DFT results

Calculations on Fe on Si's site in BaSi4O9 (space group P-6c2) (site 2c at 1/3 2/3 0, in the growth that favours it most) with r2SCAN with HSE06 band edges yield a formation energy with Fermi level in mid gap of 0.41 eV.